compound & symmetry & case & functional & remark & result \\
\hline
cubic Fe$_4$RhPt & F$\bar{4}$3m & neutral rhodium-on-platinum antisite (RhPt), supercell size: 24 atoms & r2SCAN meta-GGA & - & electronic DOS in a window of about ±0.4 eV centered on the Fermi energy 0.653 states/eV per atom; DOS spin polarization near E$_F$ -54.30 %; cell spin magnetic moment 49.98 μ_B; maximum local spin moment 2.941 μ_B \\
cubic Ta$_3$Ru & Fm$\bar{3}$m & - & HSE06 hybrid DFT & - & electronic DOS in a window of about ±0.4 eV centered on the Fermi energy 0.571 states/eV per atom \\
hexagonal Sc$_2$NbB$_6$ & P6/mmm & substitutional carbon on the boron site (CB), dopant: C, 16.7% & AM05 & doubtful: the average over energy may be far from the value at the Fermi level itself, and can even change the other way & electronic DOS in a window of about ±0.4 eV centered on the Fermi energy 0.129 states/eV per atom \\
PdPt3Au2Zn2 & I4mm & - & HSE06 hybrid DFT & - & electronic DOS in a window of about ±0.4 eV centered on the Fermi energy 0.274 states/eV per atom \\
monoclinic NbTi$_2$Te$_2$Se$_4$ & C2/m & - & r²SCAN+rVV10 & - & electronic DOS in a window of about ±0.4 eV centered on the Fermi energy 0.486 states/eV per atom; enthalpy of mixing ΔH$_{mix}$ from the C2/m end members NbTi$_2$Te$_6$ and NbTi$_2$Se$_6$ 4.571 meV atom⁻¹ \\
orthorhombic Ti$_3$VSi$_2$Ge$_2$ & Pmmm & neutral vanadium-on-titanium antisite (site 2 of 3), supercell size: 32 atoms & mBEEF & - & electronic DOS in a window of about ±0.4 eV centered on the Fermi energy 0.595 states/eV per atom \\
BaMg2 & P63/mmc & La substituting for Ba, 1 in 12 & r2SCAN meta-GGA & - & electronic DOS in a window of about ±0.4 eV centered on the Fermi energy 0.789 states/eV per atom \\
orthorhombic Fe$_2$Co$_3$Pt$_3$ & Pmmm & - & r2SCAN meta-GGA & doubtful & electronic DOS in a window of about ±0.4 eV centered on the Fermi energy 0.605 states/eV per atom \\
Mo12IrNiAl2 & No. 25 & neutral V(Al) center (site 1 of 2), 32 atoms/cell & DFT (PBEsol) & doubtful: the average over energy may be far from the value at the Fermi level itself, and can even change the other way & electronic DOS in a window of about ±0.4 eV centered on the Fermi energy 0.866 states/eV per atom \\
tetragonal Ag$_5$Al & P4/mmm & - & mBEEF & - & electronic DOS in a window of about ±0.4 eV centered on the Fermi energy 0.271 states/eV per atom \\
hexagonal Nb$_5$Si$_3$ (pentaniobium trisilicide) & P6$_3$/mcm & substitutional bismuth on the silicon site (BiSi), 1-in-12 replacement & DFT (PBEsol) & - & electronic DOS in a window of about ±0.4 eV centered on the Fermi energy 0.624 states/eV per atom \\
orthorhombic RuNiCu$_2$Al$_4$ & Amm2 & substitutional cadmium on the aluminum site (CdAl) (site 1 of 2), 1-in-16 replacement & r2SCAN meta-GGA & - & electronic DOS in a window of about ±0.4 eV centered on the Fermi energy 0.297 states/eV per atom \\